α-cristobalite SiO2(101) with 4.9 single silanols per nm², band of the O-H stretch of hydrogen-bonded OH bonded to Si (the higher in wavenumber of 2 such; one mode per cell) at the reacting site after the step O-HfCl3* + HCOOH → O-HfCl2(O2CH)* + HCl (earlier: HfCl4 binds at O-H and loses Cl as HCl), 1.6 nm² cell | rev-vdW-DF2 (remark: the product may have lower forms) | d_avg of the bonds involved in the stretching mode 0.978 Å
hydrogenated amorphous Si network (H12Si108) in which 10% of the atoms are H, reaction Si-H + NH3 → Si-NH2 + H2 of one molecule with one Si-H bond, one typical site, bond length 1.5 Å, first shell of attacked Si: H 1.50 Å, Si 2.33 Å, Si 2.35 Å, Si 2.48 Å, first shell of leaving H: 1 Si | PBE0-D3(BJ) on r²SCAN+rVV10 geometries (remark: a learned potential made the glass; the highest of 2 saddles) | computed Γ-point band gap of the cell at the transition state 2.22 eV